First-principles data

We ran RPBE on Ru vacancy in Ru2Al3 in I4/mmm (remark: the same calculation in r2SCAN missed its lab check on diffusion in compounds; uses lower magnetic states in which it wasn't relaxed) and found that its effective defect formation energy in the stoichiometric compound at 300 °C is 1.87 eV.
We ran DFT-PBEsol on a single Rh adatom on the Al-terminated surface of the CsCl-type RhAl(111) slab (unreconstructed, termination with the lowest surface energy) (remark: not checked against measurements; this ideal face wouldn't be stable in equilibrium) and found that its effective formation energy with chemical potentials set by the stoichiometric bulk crystal at 300 °C is 0.32 eV.
When a Ti vacancy defect (VTi) in titanium trialuminide in I4/mmm, no. 139 (Al3Ti-type structure) is calculated with DFT (r2SCAN) (remark: this method missed its lab check on diffusion in compounds), the effective defect formation energy in the stoichiometric compound at 300 °C is 1.49 eV.
We ran RPBE on a single Si adatom on the Zr-terminated surface of the CuAl2-type Zr2Si(110) slab (unreconstructed, termination with the lowest surface energy) (remark: not checked against measurements; this ideal face wouldn't be stable in equilibrium) and found that its effective formation energy with chemical potentials set by the stoichiometric bulk crystal at 300 °C is 0.14 eV.
When the Ru vacancy on Ru/Si-terminated Pnma Ru2Si(010) (non-reconstructed surface) is calculated with DFT (r2SCAN) (remark: not checked against measurements; may include the magnetism of the slab's underside; uses lower magnetic states in which it wasn't relaxed; this ideal face wouldn't be stable in equilibrium), the effective formation energy with chemical potentials set by the stoichiometric bulk crystal at 300 °C is 0.76 eV.
When the Hf vacancy on the Hf/Si-terminated (110) surface of FeB-type HfSi (non-reconstructed surface) is calculated with DFT (r2SCAN) (remark: not checked against measurements; another, rearranged cut of this plane is lower; this ideal face wouldn't be stable in equilibrium), the effective formation energy with chemical potentials set by the stoichiometric bulk crystal at 300 °C is -0.14 eV.
When the Al vacancy on Al/Mo-terminated A15 Mo3Al(100) (unreconstructed, termination with the lowest surface energy) is calculated with DFT (r2SCAN) (remark: not checked against measurements; may include the magnetism of the slab's underside; uses lower magnetic states in which it wasn't relaxed; this ideal face wouldn't be stable in equilibrium), the effective formation energy with chemical potentials set by the stoichiometric bulk crystal at 300 °C is 2.33 eV.
When an adsorbed Ti atom on Si/Ti-terminated TiSi(001) (FeB type) (unreconstructed, termination with the lowest surface energy) is calculated with DFT-PBEsol (remark: not checked against measurements; its lowest form is Ti on Si's site plus Si adatom; uses lower magnetic states in which it wasn't relaxed; this ideal face wouldn't be stable in equilibrium), the effective formation energy with chemical potentials set by the stoichiometric bulk crystal at 300 °C is 1.57 eV.
We ran DFT-PBEsol on V_Si on the Rh/Si-terminated (010) surface of MnP-type RhSi (non-reconstructed surface) (remark: not checked against measurements) and found that its effective formation energy with chemical potentials set by the stoichiometric bulk crystal at 300 °C is 0.83 eV.
When the Sc adatom on Al-terminated L12 Al3Sc(110) (unreconstructed, termination with the lowest surface energy) is calculated with DFT (r2SCAN) (remark: not checked against measurements; its lowest form is Sc on Al's site plus Al adatom; uses lower magnetic states in which it wasn't relaxed), the effective formation energy with chemical potentials set by the stoichiometric bulk crystal at 300 °C is 0.83 eV.
When Al_Ca-V_Ca pair in Al4Ca intermetallic in I4/mmm, no. 139 is calculated with DFT (r2SCAN) (remark: this method missed its lab check on diffusion in compounds), the effective defect formation energy in the stoichiometric compound at 300 °C is 1.70 eV.
When an adsorbed Si atom on C40 TaSi2(10-12) with Si termination (unreconstructed, termination with the lowest surface energy) is calculated with DFT-PBEsol (remark: not checked against measurements; uses lower magnetic states in which it wasn't relaxed; this ideal face wouldn't be stable in equilibrium), the effective formation energy with chemical potentials set by the stoichiometric bulk crystal at 300 °C is 0.03 eV.
We ran DFT-PBEsol on Al–Y vacancy pair in Al2Y intermetallic in Fd-3m, no. 227 (remark: the same calculation in r2SCAN missed its lab check on diffusion in compounds) and found that its effective defect formation energy in the stoichiometric compound at 300 °C is 3.31 eV.
When the Lu adatom on Lu-terminated C15 Al2Lu(100) (ideal cut, lowest-energy termination) is calculated with RPBE (remark: not checked against measurements; its lowest form is Lu on Al's site plus Al adatom; this ideal face wouldn't be stable in equilibrium), the effective formation energy with chemical potentials set by the stoichiometric bulk crystal at 300 °C is 0.44 eV.
When a single Ru adatom on the Al-terminated surface of the CsCl-type RuAl(111) slab (unreconstructed, termination with the lowest surface energy) is calculated with DFT (r2SCAN) (remark: not checked against measurements; uses lower magnetic states in which it wasn't relaxed; this ideal face wouldn't be stable in equilibrium), the effective formation energy with chemical potentials set by the stoichiometric bulk crystal at 300 °C is 0.29 eV.
When interstitial Pd in PdSi in Pnma is calculated with DFT-PBEsol (remark: not checked against measurements), the effective defect formation energy in the stoichiometric compound at 300 °C is 2.03 eV.
We ran RPBE on the Al adatom on the Al-terminated D0_22 Al3Nb(110) surface (unreconstructed, termination with the lowest surface energy) (remark: not checked against measurements) and found that its effective formation energy with chemical potentials set by the stoichiometric bulk crystal at 300 °C is 0.57 eV.
We ran DFT-PBEsol on Pt_Al-V_Al pair in platinum dialuminide in Fm-3m, no. 225 (remark: the same calculation in r2SCAN missed its lab check on diffusion in compounds; its lowest form is 2 × Al vacancy plus Pt interstitial) and found that its effective defect formation energy in the stoichiometric compound at 300 °C is 4.11 eV.
We ran DFT-PBEsol on the Si vacancy on Si-terminated fluorite CoSi2(311) (unreconstructed, termination with the lowest surface energy) (remark: not checked against measurements; this ideal face wouldn't be stable in equilibrium) and found that its effective formation energy with chemical potentials set by the stoichiometric bulk crystal at 300 °C is 0.50 eV.
We ran DFT-PBEsol on the Sc monovacancy on the Sc termination of CsCl-type ScAl(111) (unreconstructed, termination with the lowest surface energy) (remark: not checked against measurements; this ideal face wouldn't be stable in equilibrium) and found that its effective formation energy with chemical potentials set by the stoichiometric bulk crystal at 300 °C is 0.31 eV.
We ran DFT (r2SCAN) on the Sc vacancy on Al/Sc-terminated C15 Al2Sc(110) (unreconstructed, termination with the lowest surface energy) (remark: not checked against measurements; uses lower magnetic states in which it wasn't relaxed; this ideal face wouldn't be stable in equilibrium) and found that its effective formation energy with chemical potentials set by the stoichiometric bulk crystal at 300 °C is 0.44 eV.
When Si on Lu's site paired with one Lu vacancy in LuSi in Cmcm is calculated with RPBE (remark: the same calculation in r2SCAN missed its lab check on diffusion in compounds; its lowest form is 2 × Lu vacancy plus Si interstitial), the effective defect formation energy in the stoichiometric compound at 300 °C is 4.17 eV.
We ran DFT (r2SCAN) on a Cu vacancy defect (VCu) in Cu2Al3 intermetallic in P-3m1, no. 164 (remark: this method missed its lab check on diffusion in compounds) and found that its effective defect formation energy in the stoichiometric compound at 300 °C is 0.28 eV.
We ran RPBE on Ni_Al-V_Al pair in nickel monoaluminide in Pm-3m, no. 221 (remark: the same calculation in r2SCAN missed its lab check on diffusion in compounds; its lowest form is Ni vacancy plus 2 × Ni on Al's site) and found that its effective defect formation energy in the stoichiometric compound at 300 °C is 1.61 eV.